At the ωB97M-V//ωB97X-D3(BJ) level, the gas-phase ion-pair formation e⁻ + AlMe2(nPr) → AlMe2⁺ + nPr⁻ + e⁻ (remark: not checked against measurements) shows a thermodynamic threshold (T = 0 K) of 9.48 eV.
According to CCSD(T)//ωB97X-D3(BJ), the gas-phase dissociative ionization e⁻ + BMeCl → BMe + Cl⁺ + 2 e⁻ (remark: not checked against measurements) has a thermodynamic threshold (T = 0 K) of 16.83 eV.